When a Mn_Si center (site 2 of 4) in 8H-SiC (with 12.5% manganese) is calculated with HSE06, the calculated gap between the highest occupied and lowest unoccupied levels is 0.000 eV, the total magnetization of the cell is 3 μ_B and the highest spin moment of any atom is 3.420 μ_B. When a neutral N vacancy (next to 4 In and 2 Y) in Y3ScIn4N8 [Cm] (32-atom cell) is calculated with r2SCAN+rVV10, the calculated gap between the highest occupied and lowest unoccupied levels is 0.000 eV. We ran PBEsol on In₆GaN₇ [I-4m2] and found that its calculated gap between the highest occupied and lowest unoccupied levels is 0.000 eV. We ran rev-vdW-DF2 on a Ru_In center (site 1 of 7) in In₇P₅Sb₂ [P1] (1 out of 14) and found that its calculated gap between the highest occupied and lowest unoccupied levels is 0.000 eV. We ran HSE06 on an Al_Ge center in HfGeS [P4/nmm] (1 out of 8) and found that its calculated gap between the highest occupied and lowest unoccupied levels is 0.000 eV. When Ba2FeGe2O7 [P-421m] is calculated with HISS, the calculated gap between the highest occupied and lowest unoccupied levels is 3.374 eV and the highest spin moment of any atom is 3.498 μ_B. When a neutral Sb vacancy (site 4 of 4) in In6AlSb7 [I-4m2] (28-atom cell) is calculated with N12, the calculated gap between the highest occupied and lowest unoccupied levels is 0.000 eV. We ran LDA on a Pb_Al center (site 6 of 6) in Al₆P₃As₂Sb [Pm] (1 out of 12) and found that its calculated gap between the highest occupied and lowest unoccupied levels is 0.000 eV. When an As_Te center in Li₈N₂Te [I4₁md] (1 out of 4) is calculated with DD-r2SCANH, the calculated gap between the highest occupied and lowest unoccupied levels is 0.000 eV and the highest spin moment of any atom is 0.187 μ_B. When a Sb_V center in HfV₂O₆ [C2/m] (1 out of 6) is calculated with PBEsol, the calculated gap between the highest occupied and lowest unoccupied levels is 0.000 eV. When a v_Sn⁰ center (next to 4 Si) in Sn₂GeSi₉ [P1] (24-atom simulation cell) is calculated with r2SCAN, the calculated gap between the highest occupied and lowest unoccupied levels is 0.000 eV. We ran HSE06 on VOF₂ [Cc] and found that its calculated gap between the highest occupied and lowest unoccupied levels is 3.362 eV and its highest spin moment of any atom is 0.808 μ_B.